Computed values

N-decorated O vacancy near the interface of amorphous SiO2 on amorphous InGaZnO4 (interface model 2), at a depth of 1.2 Å in amorphous InGaZnO4 from interface 1 | TASK (remark: one site in one model; a metastable level in HSE06; the glass itself may hold the carrier; an unsure charge correction; the same calculation in HSE06 missed its lab check) | transition level above valence band of amorphous InGaZnO4 (+3/+2) 0.61 eV